Simulation summary

Task: estimate the DFT-PBEsol result for BaAlPO<sub>3</sub>F<sub>2</sub> [P-62c].
Answer: density ρ 4.112 g/cc, mean nearest-neighbour distance 1.921 Å, lattice parameter a 5.306 Å, unit cell dimension c 9.316 Å and average of the 3 shortest interatomic distances from the P site 1.746 Å

Task: estimate the SevenNet-0 (machine-learned potential) result for GaSc<sub>2</sub>BN<sub>4</sub> [Pm].
Answer: volume 11 Å³ per atom

Task: estimate the DFT-PBE result for InN [F-43m] (-1.6% biaxial strain in the (001) plane).
Answer: theoretical bandgap 0.0 eV
In the lab, unstrained InN (zincblende, F-43m) shows a band gap of 0.61 eV (direct).

Task: estimate the DFT-PBE result for ScGa2AlO6 [P-6m2].
Answer: harmonic mean of the directional hole effective masses 0.703 mₑ

Q: What does DFT-PBEsol give for Y<sub>3</sub>LuO<sub>6</sub> [R3] ((0001) in-plane biaxial strain of +3.6%, no out-of-plane cell relaxation)?
A: The harmonic mean of the directional hole effective masses is 1.295 mₑ.

Task: estimate the revPBE result for Hg6PAs [P-6m2] (at 1 GPa).
Answer: D(E) averaged from about 0.2 eV below to about 0.2 eV above E<sub>F</sub> 0.461 states/eV per atom

Task: estimate the DFT-PBE result for Y<sub>4</sub>MnCuTi<sub>2</sub>O<sub>12</sub> [P-1] ((001) in-plane biaxial strain of -4.5%, no out-of-plane cell relaxation).
Answer: theoretical bandgap 0.0 eV

Task: estimate the DFT-PBE result for ordered CdS<sub>0.5</sub>Se<sub>0.375</sub>Te<sub>0.125</sub> [Pm] (uniaxially strained by +1% along [001]).
Answer: theoretical minimum direct band gap 0.147 eV